First-principles data

[PBE] Li₂ZnSiO₄ (Pc): atomic volume = 10.6 Å³ per atom
[r²SCAN] K2OsNbO6 (P63mc): atomic volume = 13.9 Å³ per atom